## 4H-SiC, Be_Si–Mg_Si, 4H polytype, charge 0, spin 1, on the hexagonal site of Si and the hexagonal site of Si, about C1 symmetry
DFT-HSE06 results
remark: may be spin-contaminated
summed spin population Σρ(Be): -0.03 electrons
summed spin population Σρ(C): 1.85 electrons
summed spin population Σρ(Mg): 0.14 electrons
summed spin population Σρ(Si): 0.04 electrons